First-principles data

According to r²SCAN, Y-doped wurtzite Al0.67Sc0.33N with Y on 16.7% of cation sites ((0001) thin film under +2% biaxial strain, one quasirandom Al24Sc16Y8N48 supercell, monodomain state) (remark: the same calculation in r2SCAN+rVV10 missed its lab check) has a piezoelectric charge constant d33,f of a clamped film, perpendicular to the film plane of 22.96 pm/V.
At the LDA level, La-doped wurtzite AlN with La on 33.3% of cation sites ((0001) thin film under -3% biaxial strain, one quasirandom Al32La16N48 supercell, monodomain state) (remark: the same calculation in r2SCAN+rVV10 missed its lab check; functionals disagree widely) shows a piezoelectric charge constant d33,f of a clamped film, perpendicular to the film plane of 2.65 pm/V.
According to r²SCAN+rVV10, polar orthorhombic (Pca21) ZrO2 ((011) film at -1% biaxial strain, single domain, axis 1 the long one and 3 along the polarization as counted from fluorite) (remark: not checked against measurements) has a piezoelectric charge constant d33,f of a clamped film, perpendicular to the film plane of -1.70 pm/V.
At the r²SCAN+rVV10 level, the polar Pca2₁ phase of ZrO2 doped with N on 3.12% of anion sites and compensated by vacancies on 1.56% of O sites (epitaxial (111) film, 0% in-plane biaxial strain, Zr32O61N2 supercell, single domain, 1 = long axis, 3 = direction of P with fluorite as reference) (remark: not checked against measurements) shows a piezoelectric charge constant d33,f of a clamped film, perpendicular to the film plane of -1.79 pm/V.
According to GGA-PBEsol, Be-doped wurtzite ZnO with Be on 25% of cation sites ((0001) thin film under +1% biaxial strain, one quasirandom Zn36Be12O48 supercell, monodomain state) (remark: the same calculation in r2SCAN+rVV10 missed its lab check) has a piezoelectric charge constant d33,f of a clamped film, perpendicular to the film plane of 5.44 pm/V.
According to GGA-PBEsol, Pca2₁ Hf0.5Zr0.5O2 with 3.12% Ca on cation sites, compensated by vacancies on 1.56% of O sites ((001) film, -1% biaxial strain, Zr16Hf15CaO63 SQS cell, single domain, axis 1 = long axis, axis 3 ∥ P (fluorite reference)) (remark: not checked against measurements) has a piezoelectric charge constant d33,f of a clamped film, perpendicular to the film plane of -2.60 pm/V.
According to r²SCAN+rVV10, titanium-doped HfO2 in the polar Pca2_1 phase, Ti on 6.25% of cation sites ((111) film, +2% biaxial strain, Hf30Ti2O64 SQS cell, single domain, axis 1 = long axis, axis 3 ∥ P (fluorite reference)) (remark: not checked against measurements) has a piezoelectric charge constant d33,f of a clamped film, perpendicular to the film plane of -1.25 pm/V.
According to GGA-PBEsol, polar orthorhombic (Pca21) Hf0.5Zr0.5O2 with Al on 12.5% of the cation sites and F on 6.25% of the anion sites (stress-free, one quasi-random Hf14Zr14Al4O60F4 cell, single domain, axis 1 the long one and 3 along the polarization as counted from fluorite) (remark: not checked against measurements; a more distorted form of the stress-free polar phase is lower) has a d33,f with in-plane substrate clamping, along c of -4.43 pm/V.